Simulation summary

Task: estimate the DFT (r2SCAN) result for Hf3ZrO8 in Amm2 (+2% uniaxial strain along [001]).
Answer: calculated smallest direct gap 5.092 eV